| Formula | Symmetry | Method | Result |
|---|---|---|---|
| rhombohedral C4 Mn3 Na1 O12 | R32 | r²SCAN+U | quadrupole coupling size (Mn) 11.6 MHz; highest NQR line (Mn) 3.43 MHz |
| hexagonal Al3 Pd2 Yb1 | P6/mmm | r2SCAN | electrons per atom (filled shells, Al 3p) 2.2; band centre from the Fermi level (filled shells, Al 3p) -3.34 eV |
| tetragonal Al4 La2 Mg1 Pt3 | P-4m2 | r2SCAN | elastic constant (C11) 135 GPa; elastic constant (C12) 86.0 GPa; elastic constant (C13) 90.5 GPa; elastic constant (C33) 145 GPa; elastic constant (C44) 45.9 GPa; elastic constant (C66) 20.2 GPa |
| monoclinic Al2 Ge1 O7 Sr2 | P2_1 | r2SCAN | hole mass (at 7° from a) 4.2 m_e; hole mass (along b) 6.5 m_e; hole mass (at 7° from the normal to the ab plane) 37 m_e |
| rhombohedral Na1 P2 Pa1 | R-3m | HSE06 | calculated band gap 1.9 eV |
| monoclinic C2 S1 Y6 | C2/m | r2SCAN | permittivity at 633 nm (ε1) 0.55; permittivity at 633 nm (ε2) 8.5 |
| monoclinic O8 P2 Ra1 Si1 | C2/m | r²SCAN with spin–orbit coupling | valence spin splitting 0.00 meV; valence spin splitting coefficient α 0.00 eV Å; conduction spin splitting 0.00 meV; conduction spin splitting coefficient α 0.00 eV Å |
| C16H12O5S | P-1 | r²SCAN+rVV10 | electrons per atom (filled shells, C 2p) 2.7; band centre from the valence band top (filled shells, C 2p) -5.63 eV; electrons per atom (filled shells, H 1s) 0.7; band centre from the valence band top (filled shells, H 1s) -6.32 eV; electrons per atom (filled shells, O 2p) 4.4; band centre from the valence band top (filled shells, O 2p) -5.05 eV |